Computed values

With RPBE//rev-vdW-DF2, we obtain for atomic H adsorbed on Ni/Si-terminated NiSi(111) precovered with 1.9 (Cp) per nm² (1.54 nm² cell) (remark: the same calculation in rev-vdW-DF2 missed its lab check on clean surfaces; the clean surface's cell may differ in width) a change in adsorption energy from the clean surface (positive if weaker) of -0.06 eV.
Calculations on the Ir(acac)3 adsorbate on the (111) face of Ir bearing an adlayer of 11.2 aluminum atoms per square nanometer (1.61 nm² cell, acac: acetylacetonate) with r2SCAN+rVV10//rev-vdW-DF2 (remark: the same calculation in rev-vdW-DF2 missed its lab check on clean surfaces; the search may have missed a lower arrangement of the layer; it binds differently on the clean surface) yield a change in adsorption energy from the clean surface (positive if weaker) of 2.36 eV.